First-principles data

formula & system & theory & remark & result \\
\hline
Ru(0001) surface covered by a quarter monolayer of oxygen on hcp sites in a (2×2) pattern & reaction MoCl5 → MoCl4* + Cl* at a full inhibitor layer of (dimethylamino)trimethylsilane (bound by SiMe3(NMe2) → SiC3H9* + C2H6N*; 1.1 per nm²), less one molecule per cell,, 1.76 nm² supercell, gas pressure 10 Pa & transition-state theory on r2SCAN+rVV10 & not checked against measurements; an unconfirmed saddle; other bonds change too; the product can fall back, so it assumes a further step that takes 1 s; with estimated vibrations & log₁₀ of the net reaction rate per surface site (s⁻¹) at 250 °C, side reactions ignored 3.7; log₁₀ of the net reaction rate per surface site (s⁻¹) at 400 °C, side reactions ignored 3.1; log₁₀ of the net reaction rate per surface site (s⁻¹) at 550 °C, side reactions ignored 2.7 \\
clean (111) facet of Cu & reaction HfCl4 → HfCl3* + Cl* at a full inhibitor layer of isopropanol (bound by iPrOH → C3H7O* + ½ H2; 3.4 per nm²), 1.48 nm² supercell, gas pressure 10 Pa & transition-state theory on optB88-vdW//r2SCAN+rVV10 & not checked against measurements; from a constrained structure, not a true saddle; includes a rearrangement of the surface; the inhibitors move aside, over an unknown barrier; the top may be a constrained point on the way into the layer; with estimated vibrations & log₁₀ of the net reaction rate per surface site (s⁻¹) at 150 °C, side reactions ignored 1.5; log₁₀ of the net reaction rate per surface site (s⁻¹) at 250 °C, side reactions ignored 1.3; log₁₀ of the net reaction rate per surface site (s⁻¹) at 350 °C, side reactions ignored 1.2 \\
clean (110) facet of W & reaction AlMe2(OiPr) → AlMe(OiPr)* + Me* (AlMe2(OiPr) = isopropoxodimethylaluminium) at a full inhibitor layer of aniline (bound by aniline → C6H6N* + ½ H2; 2.7 per nm²), 1.48 nm² supercell, gas pressure 10 Pa & transition-state theory on r2SCAN+rVV10 & not checked against measurements; an unconfirmed saddle; the inhibitors move aside, over an unknown barrier; the product can fall back, so it assumes a further step that takes 1 s; the top may be a constrained point on the way into the layer; with estimated vibrations & log₁₀ of the net reaction rate per surface site (s⁻¹) at 150 °C, side reactions ignored -9.6; log₁₀ of the net reaction rate per surface site (s⁻¹) at 250 °C, side reactions ignored -10.2; log₁₀ of the net reaction rate per surface site (s⁻¹) at 350 °C, side reactions ignored -11.1 \\
amorphous Si$_3$N$_4$ with 4.3×10¹⁴ cm⁻² NH$_2$ and 4.3×10¹⁴ cm⁻² NH & reaction N-H* + Ru(EtCp)2 → N-Ru(EtCp)* + EtCpH (Ru(EtCp)2 = bis(ethylcyclopentadienyl)ruthenium) at a full inhibitor layer of octylphosphonic acid (bound by OctPO3H2 + NH2* → PC8H18O3* + NH3; 4.3 per nm²), 1.16 nm² supercell, gas pressure 10 Pa & transition-state theory on ωB97M-V//r2SCAN+rVV10 & not checked against measurements; from a constrained structure, not a true saddle; its edge-sharing tetrahedra may be unusually reactive; one patch of a glass that a learned potential made; other bonds change too; the final products' energy is unknown; the slab has a lower form; with estimated vibrations & log₁₀ of the net reaction rate per surface site (s⁻¹) at 150 °C, side reactions ignored -88.2; log₁₀ of the net reaction rate per surface site (s⁻¹) at 250 °C, side reactions ignored -71.6; log₁₀ of the net reaction rate per surface site (s⁻¹) at 350 °C, side reactions ignored -60.4 \\
bare (100) face of TiN & reaction Ru(EtCp)2 → C14H17Ru* + H* (by C-H scission, on the surface's metal atoms; Ru(EtCp)2 = bis(ethylcyclopentadienyl)ruthenium) at a full inhibitor layer of octylphosphonic acid (bound by OctPO3H2 → PC8H18O3* + ½ H2; 5.0 per nm²), 1.78 nm² supercell, gas pressure 10 Pa & transition-state theory on optB88-vdW//r2SCAN+rVV10 & not checked against measurements; from a constrained structure, not a true saddle; its electronic state is in doubt; the final products' energy is unknown; with estimated vibrations & log₁₀ of the net reaction rate per surface site (s⁻¹) at 150 °C, side reactions ignored -32.4; log₁₀ of the net reaction rate per surface site (s⁻¹) at 250 °C, side reactions ignored -26.4; log₁₀ of the net reaction rate per surface site (s⁻¹) at 350 °C, side reactions ignored -22.3 \\
hydroxylated m-ZrO$_2$($\bar{1}$11) slab carrying 4.5 bridging OH per nm² & reaction Zr(NMe2)4 → Zr(NMe2)4* (between the inhibitors; Zr(NMe2)4 = tetrakis(dimethylamido)zirconium) at a full inhibitor layer of butanethiol (bound by BuSH + OH* → C4H9S* + H2O; 3.0 per nm²), less one molecule per cell,, 1.33 nm² supercell, gas pressure 10 Pa & transition-state theory on r2SCAN+rVV10 & not checked against measurements; a lower path may exist; from a constrained structure, not a true saddle; the product can fall back, so it assumes a further step that takes 1 s; the top may be a constrained point on the way into the layer; with estimated vibrations & log₁₀ of the net reaction rate per surface site (s⁻¹) at 150 °C, side reactions ignored 0.3; log₁₀ of the net reaction rate per surface site (s⁻¹) at 250 °C, side reactions ignored -3.5; log₁₀ of the net reaction rate per surface site (s⁻¹) at 350 °C, side reactions ignored -6.4 \\
aminated m-HfO$_2$(001) with 3.8 bridging NH$_2$/nm² and 3.8 bridging OH/nm² & reaction [C6H6N]* + MoO2Cl2 → Cl* + [C6H6N]MoO2Cl at a full inhibitor layer of aniline (bound by aniline + NH2* → C6H6N* + NH3; 3.8 per nm²), less one molecule per cell,, 1.06 nm² supercell, gas pressure 10 Pa & transition-state theory on ωB97M-V//r2SCAN+rVV10 & not checked against measurements; in the adsorbed product the ligand only bridges to the surface; no saddle was found; the products lie above the transition state; the slab has a lower form; with estimated vibrations & log₁₀ of the net reaction rate per surface site (s⁻¹) at 250 °C, side reactions ignored -2.2; log₁₀ of the net reaction rate per surface site (s⁻¹) at 400 °C, side reactions ignored 0.7; log₁₀ of the net reaction rate per surface site (s⁻¹) at 550 °C, side reactions ignored 1.5 \\
dehydrated amorphous SiO$_2$ with 1.4 free OH groups per nm² and strained, exposed Si atoms & reaction Ru(EtCp)2 → RuC14H17* + H* (Ru(EtCp)2 = bis(ethylcyclopentadienyl)ruthenium) at a full inhibitor layer of (dimethylamino)trimethylsilane (bound by SiMe3(NMe2) → SiC3H9* + C2H6N*; 0.7 per nm²), 1.45 nm² supercell, gas pressure 10 Pa & transition-state theory on optB88-vdW//r2SCAN+rVV10 & not checked against measurements; an unconfirmed saddle; one patch of a glass that a learned potential made; the product can fall back, so it assumes a further step that takes 1 s; the slab has a lower form; with estimated vibrations & log₁₀ of the net reaction rate per surface site (s⁻¹) at 150 °C, side reactions ignored -14.7; log₁₀ of the net reaction rate per surface site (s⁻¹) at 250 °C, side reactions ignored -14.1; log₁₀ of the net reaction rate per surface site (s⁻¹) at 350 °C, side reactions ignored -14.4 \\
amorphous MoO$_3$ with an OH density of 4.1 nm⁻², as a model of native Mo oxide & reaction [C2H5O]* + HfCl4 → Cl* + [C2H5O]HfCl3 at a full inhibitor layer of ethanol (bound by EtOH + OH* → C2H5O* + H2O; 3.4 per nm²), 1.46 nm² supercell, gas pressure 10 Pa & transition-state theory on rev-vdW-DF2//r2SCAN+rVV10 & not checked against measurements; from a constrained structure, not a true saddle; one patch of a glass that a learned potential made; with estimated vibrations & log₁₀ of the net reaction rate per surface site (s⁻¹) at 150 °C, side reactions ignored 0.7; log₁₀ of the net reaction rate per surface site (s⁻¹) at 250 °C, side reactions ignored 2.8; log₁₀ of the net reaction rate per surface site (s⁻¹) at 350 °C, side reactions ignored 2.5 \\
a-Al$_2$O$_3$ with a surface OH coverage of 7.2 per nm² & reaction O-H* + InCp → O-In* + CpH (InCp = (cyclopentadienyl)indium) at a full inhibitor layer of aniline (bound by aniline + OH* → C6H6N* + H2O; 4.5 per nm²), 1.11 nm² supercell, gas pressure 10 Pa & transition-state theory on HSE06-D3(BJ)//r2SCAN+rVV10 & not checked against measurements; one patch of a glass that a learned potential made; the slab has a lower form; with estimated vibrations & log₁₀ of the net reaction rate per surface site (s⁻¹) at 150 °C, side reactions ignored -19.1; log₁₀ of the net reaction rate per surface site (s⁻¹) at 250 °C, side reactions ignored -15.4; log₁₀ of the net reaction rate per surface site (s⁻¹) at 350 °C, side reactions ignored -12.9 \\
clean (110) facet of Mo & reaction [C4H9S]* + MoO2Br2 → Br* + [C4H9S]MoO2Br* at a full inhibitor layer of butanethiol (bound by BuSH → C4H9S* + ½ H2; 5.9 per nm²), 1.54 nm² supercell, gas pressure 10 Pa & transition-state theory on r2SCAN+rVV10 & not checked against measurements; from a constrained structure, not a true saddle; other bonds change too; the adsorbed precursor is ionized, so this holds only at about one per cell; the top may be a constrained point on the way into the layer; with estimated vibrations & log₁₀ of the net reaction rate per surface site (s⁻¹) at 250 °C, side reactions ignored -12.2; log₁₀ of the net reaction rate per surface site (s⁻¹) at 400 °C, side reactions ignored -9.7; log₁₀ of the net reaction rate per surface site (s⁻¹) at 550 °C, side reactions ignored -8.0 \\
bare CoSi2(111), ending in a Si-Co-Si trilayer & reaction Mo(CO)6 → Mo(CO)5* + CO*, 1.10 nm² cell, gas at 10 Pa & transition-state theory on r2SCAN+rVV10 & this method missed its lab check on sticking probabilities; a higher saddle may lie on the way; a lower, reacted state exists; includes a rearrangement of the surface; other bonds change too; the adsorbed molecule has a nearly broken bond; the product can fall back, so it assumes a further step that takes 1 s & log₁₀ of the net reaction rate per surface site (s⁻¹) at 150 °C, side reactions ignored 4.2; log₁₀ of the net reaction rate per surface site (s⁻¹) at 250 °C, side reactions ignored 1.7; log₁₀ of the net reaction rate per surface site (s⁻¹) at 350 °C, side reactions ignored -1.2; log₁₀ of the net reaction rate per surface site (s⁻¹) at 450 °C, side reactions ignored -3.2 \\
Co native oxide surface model: wurtzite CoO(0001), 5.7 OH/nm², all bridging & reaction [C4H9S]* + MoO2Cl2 → Cl* + [C4H9S]MoO2Cl at a full inhibitor layer of butanethiol (bound by BuSH + OH* → C4H9S* + H2O; 5.7 per nm²), less one molecule per cell,, 1.40 nm² supercell, gas pressure 10 Pa & transition-state theory on r2SCAN+rVV10 & not checked against measurements; from a constrained structure, not a true saddle; its electronic state is in doubt; other bonds change too; the separated products may be too high; the top may be a constrained point on the way into the layer; with estimated vibrations & log₁₀ of the net reaction rate per surface site (s⁻¹) at 250 °C, side reactions ignored -6.0; log₁₀ of the net reaction rate per surface site (s⁻¹) at 400 °C, side reactions ignored -4.8; log₁₀ of the net reaction rate per surface site (s⁻¹) at 550 °C, side reactions ignored -4.0 \\
H-passivated Si(110) with a single H bonded to every outermost Si atom & reaction Si-H* + Si3H8 → Si-SiH2(SiH3)* + SiH4, 1.25 nm² supercell, gas pressure 10 Pa & transition-state theory on HSE06-D3(BJ)//r2SCAN+rVV10 & r2SCAN+rVV10 missed its lab check on sticking probabilities; with estimated vibrations & log₁₀ of the net reaction rate per surface site (s⁻¹) at 150 °C, side reactions ignored -23.3; log₁₀ of the net reaction rate per surface site (s⁻¹) at 250 °C, side reactions ignored -19.0; log₁₀ of the net reaction rate per surface site (s⁻¹) at 350 °C, side reactions ignored -16.0; log₁₀ of the net reaction rate per surface site (s⁻¹) at 450 °C, side reactions ignored -13.8 \\